First-principles data

Formula, Symmetry, Case, Method, Result, experimental value
CoCuAl2, "P4/mmm, #123", uniaxially strained by +3% along [001], LDA, average volume per atom 11.7 Å^3/atom, -
SiGe, "Pmm2, #25", (001) in-plane biaxial strain of +3%, r2SCAN, lowest Γ-point phonon frequency excluding acoustic modes (imaginary reported as negative) 80.27 1/cm, -
8H-ZnS, P63mc, -2% biaxial strain in the (0001) plane, PBE, electron band mass 0.18 m_e, unstrained ZnS (phase not stated): electron mass = 0.28 m_e (at Γ)
CsPbBr2I, "Amm2, #38", uniaxially strained by -1.5% along [100], PBEsol, electron band mass 0.46 m_e, -
MoTe2, -, two-dimensional (2D) nanosheet, WC, "calculated direct gap E_g,dir 1.242 eV", -
Nb4AsP3, C2, -2.4% uniaxial strain along [010], PET-OMat-S (machine-learned potential), "total energy per atom referenced to zero strain 5.693 meV/atom; uniaxial stress (+ tensile, − compressive) -4.514 GPa", -
InScN2, R3m, -, HSE06, "calculated direct gap E_g,dir 1.838 eV", -
InGaPAs, "R3m, #160", -, PBE0@PBE, calculated E_gap 1.36 eV, -
Dy2FeSi2, "C2/m, #12", -, PBE, length of lattice vector a 10.51 Å; length of lattice vector b 4.135 Å; lattice parameter c 9.969 Å; angle between the a and c axes of the conventional cell 119.5 degrees, -
AgAuO, "P4/mmm, #123", -, PBE, calculated density 10.76 g/cm^3; average nearest-neighbor distance ⟨d_NN⟩ 2.267 Å; length of lattice vector a 3.339 Å; lattice parameter c 4.440 Å; mean bond length between the Au site and its 4 nearest neighbours 2.361 Å, -
BaFe2S3, "Cmcm, #63", -, PET-OMat-S (machine-learned potential), average volume per atom 21.0 Å^3/atom, -
Cu2ZnSnO4, P-3m1, -, LDA, average volume per atom 12.6 Å^3/atom, -